DFT results

| Crystal | System | Functional | Remark | Reverse H/D kinetic isotope effect at 125 °C | Reverse H/D kinetic isotope effect at 400 °C |
|---|---|---|---|---|---|
| trivalent Ge center back-bonded to two Ge atoms and one O atom near the Ge(001)/GeO2 interface | 0.9 Å into the Ge from interface 1, total charge 0, reaction: Ge-H + NH3 → Ge-NH2 + H2 | r²SCAN + harmonic transition-state theory | one path at one site in one model; the bonds that change differ from those named; an end point may not be fully relaxed; may include a change elsewhere in the stack; more than one step, with one saddle converged; only H's modes are counted; no tunnelling; not checked against measurements | 2.7 | 2.3 |